FeLiO$_2$ (Pna2$_1$) was studied in r2SCAN+U, where its ρ equals 3.57 g/cc and its formation energy ΔE$_{cp}$ relative to the most competing phases equals 12 meV/atom. When FeLiO2 (cubic, Fm-3m) is measured, the density is 4.368 g/cm³ (single crystal). Zr4MnCu (P4/mcc) was studied in r2SCAN, where its ρ equals 6.87 g/cc, its formation energy ΔE$_{cp}$ relative to the most competing phases equals 53 meV/atom, its atomisation energy per atom equals 5.03 eV/atom and its DOS(E$_F$) equals 1.18 per eV per atom. Within r2SCAN, AgInTe$_3$Zn (Cm) is found to have a ρ of 5.77 g/cc, a formation energy ΔE$_{cp}$ relative to the most competing phases of 15 meV/atom and an atomisation energy per atom of 2.68 eV/atom. rock-salt SY was studied in r2SCAN, where its ρ equals 4.76 g/cc, its atomisation energy per atom equals 5.79 eV/atom and its DOS(E$_F$) equals 0.449 per eV per atom. As measured, it has a density of 4.95 g/cm³. Within r2SCAN, AlLa$_3$S$_6$ (Cmc2$_1$) is found to have a ρ of 4.03 g/cc, a formation energy ΔE$_{cp}$ relative to the most competing phases of 2 meV/atom and an atomisation energy per atom of 5.54 eV/atom. C$_2$Ta$_2$Ti (C2/c) was studied in r2SCAN, where its ρ equals 11.37 g/cc, its formation energy ΔE$_{cp}$ relative to the most competing phases equals 121 meV/atom, its atomisation energy per atom equals 7.90 eV/atom and its DOS(E$_F$) equals 0.55 per eV per atom. Within r2SCAN+rVV10, Ba5Bi2Te2S6 (P-3m1) is found to have a ρ of 5.31 g/cc, a formation energy ΔE$_{cp}$ relative to the most competing phases of 23 meV/atom and an atomisation energy per atom of 4.37 eV/atom. Within r2SCAN, RuSn (P2$_1$3) is found to have a ρ of 10.65 g/cc, a formation energy ΔE$_{cp}$ relative to the most competing phases of 89 meV/atom and an atomisation energy per atom of 4.81 eV/atom. Within r2SCAN, Ca$_3$MgO$_8$Si$_2$ (P2$_1$/c) is found to have a ρ of 3.33 g/cc, a formation energy ΔE$_{cp}$ relative to the most competing phases of 17 meV/atom and an atomisation energy per atom of 6.11 eV/atom. Experimentally, it has a density of 3.33 g/cm³ (merwinite). GaGeNb (Cmcm) was studied in r2SCAN, where its ρ equals 8.00 g/cc, its formation energy ΔE$_{cp}$ relative to the most competing phases equals 13 meV/atom, its atomisation energy per atom equals 4.74 eV/atom and its DOS(E$_F$) equals 0.24 per eV per atom. Within r2SCAN, CuSi$_2$Zr$_2$ (C2/m) is found to have a ρ of 6.14 g/cc, a formation energy ΔE$_{cp}$ relative to the most competing phases of 7 meV/atom, an atomisation energy per atom of 5.73 eV/atom and a DOS(E$_F$) of 0.43 per eV per atom. Within r2SCAN, Be$_3$Hf$_2$ (Cmcm) is found to have a ρ of 9.10 g/cc, a formation energy ΔE$_{cp}$ relative to the most competing phases of 23 meV/atom, an atomisation energy per atom of 5.01 eV/atom and a DOS(E$_F$) of 0.54 per eV per atom. Within r2SCAN+rVV10, defect chalcopyrite HgGa2Se4 (I-4) is found to have a ρ of 6.10 g/cc, a formation energy ΔE$_{cp}$ relative to the most competing phases of -28 meV/atom and an atomisation energy per atom of 3.11 eV/atom. Experimentally, it has a density of 6.18 g/cm³ (defect chalcopyrite). Within r2SCAN, BaLaF5 (P4/nmm) is found to have a ρ of 5.67 g/cc, a formation energy ΔE$_{cp}$ relative to the most competing phases of 17 meV/atom and an atomisation energy per atom of 5.84 eV/atom. BLa$_2$Rh$_6$ (Fm-3m) was studied in r2SCAN, where its ρ equals 10.33 g/cc, its formation energy ΔE$_{cp}$ relative to the most competing phases equals 34 meV/atom, its atomisation energy per atom equals 5.81 eV/atom and its DOS(E$_F$) equals 0.81 per eV per atom. Co$_6$La$_{12}$Li (Im-3) was studied in r2SCAN, where its ρ equals 6.26 g/cc, its formation energy ΔE$_{cp}$ relative to the most competing phases equals 57 meV/atom, its atomisation energy per atom equals 4.06 eV/atom and its DOS(E$_F$) equals 0.90 per eV per atom. Ca3Si8P14 (P21/c) was studied in r2SCAN, where its ρ equals 2.51 g/cc, its formation energy ΔE$_{cp}$ relative to the most competing phases equals -10 meV/atom and its atomisation energy per atom equals 4.13 eV/atom. Within r2SCAN, Co$_7$Ti (Fm-3m) is found to have a ρ of 8.45 g/cc, an atomisation energy per atom of 4.75 eV/atom and a DOS(E$_F$) of 0.48 per eV per atom. Zn2VO4 (Imma) was studied in r2SCAN+U, where its ρ equals 5.52 g/cc and its formation energy ΔE$_{cp}$ relative to the most competing phases equals 20 meV/atom. In experiments on Zn2VO4 (Fd-3m), the density is 5200 kg/m³, or 5.2 g/cm³. Within r2SCAN, LaFeSi (P4/nmm) (no spin) is found to have a ρ of 6.13 g/cc, an atomisation energy per atom of 4.85 eV/atom and a DOS(E$_F$) of 0.987 per eV per atom. RbKSiO3 (C2/m) was studied in r2SCAN, where its ρ equals 3.24 g/cc, its formation energy ΔE$_{cp}$ relative to the most competing phases equals 21 meV/atom and its atomisation energy per atom equals 4.96 eV/atom. Within r2SCAN, CaN$_2$Sn (P-4m2) (no spin) is found to have a ρ of 4.71 g/cc and an atomisation energy per atom of 4.18 eV/atom. Within r2SCAN, CoNb$_3$S$_6$ (P6$_3$22) is found to have a ρ of 5.04 g/cc, a formation energy ΔE$_{cp}$ relative to the most competing phases of -14 meV/atom, an atomisation energy per atom of 5.38 eV/atom and a DOS(E$_F$) of 0.37 per eV per atom. In experiments on it, the density is 5.14 g/cm³ (X-ray). rocksaline MgN$_2$W was studied in r2SCAN, where its ρ equals 10.13 g/cc, its formation energy ΔE$_{cp}$ relative to the most competing phases equals -198 meV/atom and its atomisation energy per atom equals 5.89 eV/atom.